Computed values

appearance of Br⁺ from gaseous CuBr2 under electron impact (co-products: CuBr + 2 e⁻) by CCSD(T)//ωB97X-D3(BJ) (remark: not checked against measurements) -> thermodynamic threshold energy at 0 K 13.66 eV
SiF3I* dissociation to SiF2I* + F* on Ni-terminated δ-Ni2Si(100) (cell axes ordered b < a < c) by harmonic transition-state theory on rev-vdW-DF2 (remark: this method missed its lab check on barriers; DFT didn't follow the whole path) -> log10(k_f/s⁻¹) at 200 °C 4.3, log10(k_f/s⁻¹) at 300 °C 5.7, log10(k_f/s⁻¹) at 400 °C 6.7, reactive sticking coefficient at 300 °C (log10) -4.1
amorphous In-Ga-Zn oxide (In:Ga:Zn = 2:3:1), O atom (bonded to 3 Ga at 1.85 to 1.93 Å), defect-free, quenched sample 2 by r2SCAN (remark: such values missed their lab check; a learned potential made the glass) -> C_Q (e²qQ/h) of ¹⁷O 4.77 MHz, EFG asymmetry parameter η 0.68
gas-phase ion-pair production with cation rearrangement (e⁻ + SnO(OH)2 → SnO(OH)⁺ + OH⁻ + e⁻) by r2SCAN-D4//ωB97X-D3(BJ) (remark: not checked against measurements) -> thermodynamic threshold energy at 0 K 10.16 eV
amorphous In-Ga-Zn oxide (In:Ga:Zn = 2:2:1), O atom (bonded to 1 In and 3 Ga; to 1 In and 2 Ga without the defect; 3.47 Å from the defect) at interstitial H (charge -1; as a hydroxyl; nearest metals Zn at 2.5 Å, Ga at 2.5 Å, In at 2.7 Å, Ga at 2.8 Å and Ga at 2.8 Å) by r2SCAN (remark: not checked against measurements; a learned potential made the glass; metals trap two of the electrons, and in HSE06 such forms are almost never as stable as charge +1; without the cell's charged background, about 0.2 eV higher per unit of positive charge; with the core hole its sign may differ) -> initial-state ΔBE(O 1s) vs. the O mean in the defect-free film -0.04 eV, ΔE_B(O 1s, initial state) with respect to the same site in the defect-free cell 0.12 eV
gas-phase reaction ZnEt2(OH2) → ZnEt2 + H2O by ωB97M-V//PBE0-D3(BJ) (remark: not checked against measurements) -> bond dissociation enthalpy at 298 K 22.9 kJ/mol, Gibbs free energy of reaction at 298 K and 1 bar -17 kJ/mol, Gibbs free energy of reaction at 500 K and 1 bar -45 kJ/mol, Gibbs free energy of reaction at 700 K and 1 bar -71 kJ/mol
initially bare wurtzite ZnO(10-10), after replacing 1.5 O per nm² by S, 1.34 nm² cell by r2SCAN+rVV10 -> ⟨q_Bader⟩ before modification, surface Zn sites taking up 1 added S 1.27 e, mean QTAIM (Bader) atomic charge of surface Zn in the modified surface, 1 added S attached 1.16 e, initial mean bond distance to back-bonded O neighbors, intact bonds, for surface Zn that takes up 1 added S 1.959 Å, mean bond distance from surface Zn carrying 1 added S to its back-bonded O neighbors, intact bonds, after modification 1.955 Å
amorphous indium-gallium oxide (1:5 In:Ga), Ga atom (with a share of the trapped electrons; neighbours O at 1.88, 1.94, 1.95 and 1.99 Å; nearest metal Ga at 2.81 Å; 2.07 Å from the defect) at an O vacancy holding one H (charge -1; as H on metal; the missing O was bonded to 1 In and 3 Ga; nearest metals Ga at 1.5 Å, Ga at 2.1 Å, Ga at 2.1 Å, In at 2.3 Å and In at 3.5 Å) by HSE06 ΔSCF on r2SCAN geometries (remark: not checked against measurements; a learned potential made the glass; metals trap two of the electrons, and in HSE06 such forms are almost never as stable as charge +1; without the cell's charged background, about 0.2 eV higher per unit of positive charge) -> Ga 2p chemical shift in binding energy, referenced to the average of all Ga sites in the defect-free film -0.41 eV
Pt adatom at a close-packed Mo(110) step by transition-state theory on r2SCAN+rVV10 (remark: this method missed its lab check on barriers; the slab's magnetism may be an artefact; the prefactor is assumed, and may be tenfold off) -> k_ex,down per path (T = 25 °C) 0.0013 s⁻¹, k_ex,down per path (T = 100 °C) 1.3 s⁻¹, k_ex,down per path (T = 250 °C) 3400 s⁻¹, k_ex,down per path (T = 400 °C) 260000 s⁻¹
CHNH2 on Si-terminated NbSi2(10-12) by rev-vdW-DF2 (remark: the surface itself rearranges) -> Bader charge on the adsorbate (net) -0.97 e, ΔΦ upon adsorption (1 adsorbate per 1.53 nm²) -0.41 eV, highest harmonic wavenumber of the adsorbate 3423 1/cm
tmeda adsorbed on Al/Ni-terminated NiAl(110), tmeda: tetramethylethylenediamine by r2SCAN+rVV10//rev-vdW-DF2 (remark: the same calculation in rev-vdW-DF2 missed its lab check on binding energies) -> adsorption Gibbs free energy ΔG_ads(T, p) at T = 200 °C and p = 10 Pa, harmonic approximation -0.06 eV, adsorption Gibbs free energy ΔG_ads(T, p) at T = 300 °C and p = 10 Pa, harmonic approximation 0.24 eV, adsorption Gibbs free energy ΔG_ads(T, p) at T = 400 °C and p = 10 Pa, harmonic approximation 0.53 eV
Ti2CN (I41/amd), interstitial Mo, an ordered alloy by RPBE on r2SCAN geometries (remark: not checked against measurements) -> Mo defect formation energy (reference: elemental bulk Mo) 9.23 eV
the aqueous cleavage of the Si-N bond of Si(SiH3)(NH2)2-NHSiH3 (a cluster model of silicon-rich nitride) by acid hydrolysis with H3O⁺, 3 further explicit waters, etchant at 1 mol/L, associative path by ωB97M-V/SMD//B3LYP-D4 (remark: this method missed its lab check; no saddle was found, so a constrained structure stands in for it) -> fourth transition-state free energy with respect to infinitely separated reactants (silicon–nitrogen bond cleavage, 25 °C) -29.8 kJ/mol
anatase-phase TiO2 with 1 Ti replaced by Be and 2 O replaced by F in a cell of 8 formula units, lowest in energy of the arrangements tried, cell shape and volume relaxed, space group P1, parent anatase cell axes with a ≤ b by LDA (remark: not checked against measurements; the cell is polar, so this may be a frozen ferroelectric's response; includes local shifts around the defects) -> formal-charge ionic polarization 17.1 μC/cm²
AB-type thermal ALD of Ru on Ru(0001) (A = [RuCl2(CO)3]2, B = H2), doses: 10 Pa for 2 s then 100 Pa for 10 s, with 5 s purges by a mean-field microkinetic model on r2SCAN+rVV10//rev-vdW-DF2 (worse than guessing on published processes) (remark: this model missed its lab check; the model has no sink for the precursor's carbon, so any that stays limits growth; self-limited growth) -> net GPC (Ru, 200 °C) 0.53 atoms/nm², net GPC (Ru, 300 °C) 1.2 atoms/nm²
(001)-oriented ferroelectric BaTiO3 film (P4mm) sandwiched between short-circuited TiC(001) electrodes, 16 cation planes thick, ending in TiO2 below and BaO above, rock-salt TiC strained to fit the film, abrupt single-domain model, polarized toward the top interface by r2SCAN+rVV10 (remark: the same calculation in HSE06 missed its lab check; the electrode is strained by up to 8.2%) -> electron SBH at the interface on the tail side of the polarization vector 0.71 eV, electron Schottky barrier height with polarization pointing toward the interface 0.36 eV, hole barrier height for polarization directed away from the interface 1.51 eV, Φ_p (P pointing toward the interface) 1.86 eV